Computed values

[B3LYP-D4/C-PCM] first intermediate in the aqueous cleavage of the Ge-O bond of Ge(OH)3-OSiH3 (a cluster model of SiGe's oxide) by acid hydrolysis with H3O⁺, 3 further explicit waters, etchant at 1 mol/L, associative path; at this point: adduct: r(Ge–O_leaving) = 1.820 Å
[B3LYP-D4/C-PCM] first intermediate in the aqueous cleavage of the Ge-O bond of Ge(OH)2F-OGe(OH)3 (a cluster model of GeO2) by H2O2 (keeping its O-O bond), 3 further explicit waters, etchant at 1 mol/L, associative path; at this point: adduct: r(Ge–O_leaving) = 1.798 Å
[B3LYP-D4/C-PCM] first transition state for Ge–O bond cleavage in Ge(OH)F2-OGe(OH)3 (GeO2 cluster model) by HCl in water, 3 further explicit waters, etchant at 1 mol/L, its parts already together, associative path; at this point: Ge-Cl forms: r(Ge–O_leaving) = 1.742 Å, imaginary-mode frequency ν_i (magnitude) = 59 cm⁻¹, forming Ge–Cl bond distance = 3.115 Å, entering group–reaction centre–leaving group angle = 82 °
[B3LYP-D4/C-PCM] first intermediate in the aqueous cleavage of the Ge-O bond of Ge(OH)2F-OGe(OH)3 (a cluster model of GeO2) by HF with H3O⁺, 3 further explicit waters, etchant at 1 mol/L, its parts already together, associative path; at this point: adduct: r(Ge–O_leaving) = 1.796 Å
[B3LYP-D4/C-PCM] second transition state in the aqueous cleavage of the Ge-O bond of GeF3-OSiH3 (a cluster model of SiGe's oxide) by HCl, 3 further explicit waters, etchant at 1 mol/L, its parts already together, associative path; at this point: Ge-O forms and H transfer: r(Ge–O_leaving) = 1.814 Å, imaginary-mode frequency ν_i (magnitude) = 51 cm⁻¹, forming Ge–O bond distance = 3.270 Å, entering group–reaction centre–leaving group angle = 70 °
[B3LYP-D4/C-PCM] the third transition state in the aqueous cleavage of the Ge-O bond of GeF3-OGe(OH)3 (a cluster model of GeO2) by HF with H3O⁺, 3 further explicit waters, etchant at 1 mol/L, its parts already together, associative path; at this point: H transfer: r(Ge–O_leaving) = 1.931 Å, imaginary-mode frequency ν_i (magnitude) = 350 cm⁻¹
[B3LYP-D4/C-PCM] third intermediate in the aqueous cleavage of the Ge-O bond of GeF3-OSiH3 (a cluster model of SiGe's oxide) by water, 3 further explicit waters, in pure water, associative path; at this point: adduct: r(Ge–O_leaving) = 2.031 Å
[B3LYP-D4/C-PCM] first intermediate in the aqueous cleavage of the Ge-O bond of Ge(OH)3-OSiH3 (a cluster model of SiGe's oxide) by two HF, 3 further explicit waters, etchant at 1 mol/L, its parts already together, associative path; at this point: adduct: r(Ge–O_leaving) = 1.789 Å, new Ge–F bond length = 1.843 Å, ∠(new bond, bond to LG) = 92 °